Calculated properties

Si2Cl6* → SiCl2SiCl3* + Cl* on Si-terminated PtSi(011) (b < a < c) with 17.7 Pt nm⁻² preadsorbed, 1.58 nm² cell by RPBE//rev-vdW-DF2 (remark: the reactant is unbound in this method, so this means little) -> activation barrier relative to the adsorbed reactant 0.35 eV
interstitial H near the a-ZrO2/a-Al2O3 interface, 4.7 Å into the amorphous Al2O3 from interface 2, bonded to 1 O at charge +1, bonded to 2 Al at charge -1 by TASK (remark: one site in one model; its depth differs with its charge; the same calculation in HSE06 missed its lab check) -> (+1/-1) charge transition level above the VBM of amorphous ZrO2 3.33 eV
reaction H3PO4 + Ti(OH)3(NHTiF3) → TiF3(OP(O)(OH)2) + Ti(OH)3(NH2) in aqueous solution, undissociated molecules at 1 mol/L in pure water, no explicit solvent by DLPNO-CCSD(T)/CBS//B3LYP-D4 plus ωB97M-V/SMD solvation (remark: checked against only a few measurements) -> ΔrG(25 °C) -92.8 kJ/mol
bare InP(110), band of the symmetric N-C stretch of CH3 bonded to N (one mode per cell) at the reacting site after the step SiMe3(NMe2) → SiMe3* + NMe2*, 1.5 nm² cell by r²SCAN+rVV10 (remark: not checked against measurements; the product may have lower forms) -> surface-normal component of the infrared intensity per cell 15 km/mol